First-principles data

half-Heusler NiZnSb, (110) facet, terminated by half a layer of NiZnSb, with NiZnSb beneath; DFT-r2SCAN; tensile surface stress τ averaged over in-plane directions 0.2 N/m
Sc2FeGe2 [C2/m], (001) facet, Sc-terminated, with Ge beneath; DFT-r2SCAN; tensile surface stress τ averaged over in-plane directions 1.1 N/m
Ba3In2P4 [C2/c], (110) facet, Ba-terminated, with P beneath; r²SCAN+rVV10; tensile surface stress τ averaged over in-plane directions 0.5 N/m
Ge2AsS2 [C2/m], (401) facet, S-terminated, with Ge beneath; r²SCAN+rVV10; tensile surface stress τ averaged over in-plane directions 0.3 N/m
Au2InSn [Pmmn], (011) facet, In-terminated, with 2 Au beneath; DFT-r2SCAN; tensile surface stress τ averaged over in-plane directions 1.4 N/m
Dy2ZrS5 [Pnma], (110) surface, ending in S over 2 S; DFT-r2SCAN (remark: 4f levels left out); tensile surface stress τ averaged over in-plane directions 1.4 N/m
CoPd8 [I4/mmm], (110) facet, terminated by 3 Pd, with CoPd2 beneath; DFT-r2SCAN; tensile surface stress τ averaged over in-plane directions 1.8 N/m
Cu2TiTe3 [C2/m], (20-1) facet, Te-terminated, with Te and Ti beneath; DFT-r2SCAN; tensile surface stress τ averaged over in-plane directions 0.5 N/m
YbNi2Ge2 [I4/mmm], (103) surface, ending in Ni over Ge; DFT-r2SCAN; tensile surface stress τ averaged over in-plane directions 0.7 N/m
La2AgSn2 [C2/m], (001) facet, La-terminated, with Sn beneath; DFT-r2SCAN; tensile surface stress τ averaged over in-plane directions 1.5 N/m
Ti5TaO12 [C2/m], (010) facet, terminated by 3 O, with Ti5TaO6 beneath; DFT-r2SCAN; tensile surface stress τ averaged over in-plane directions 2.1 N/m
LaMg11Ag [C2/m], (010) facet, terminated by half a layer of Mg, with 2 Mg and 2 Mg beneath; DFT-r2SCAN; tensile surface stress τ averaged over in-plane directions 0.5 N/m
Sc2TeS2 [Immm], (010) surface, ending in Sc2TeS2 over Sc2TeS2; r²SCAN+rVV10; tensile surface stress τ averaged over in-plane directions 0.9 N/m
V2Ru3Zn [P4/mmm], (100) facet, terminated by half a layer of Ru, with V2Zn beneath; DFT-r2SCAN; tensile surface stress τ averaged over in-plane directions 1.8 N/m
La4Sb3 [I-43d], (100) surface, ending in half a plane of Sb over 2 La; r²SCAN+rVV10; tensile surface stress τ averaged over in-plane directions 0.6 N/m
PbTaS2 [P63/mmc], (10-10) facet, terminated by half a layer of Pb2S4, with Ta beneath; DFT-r2SCAN; tensile surface stress τ averaged over in-plane directions -0.4 N/m